DFT results

With PBEsol, we obtain for bulk diffusion of Fe in Cu (remark: the same calculation in r2SCAN missed its lab check) a migration barrier of the pair of substitutional Fe and a vacancy on Cu sites of 0.92 eV.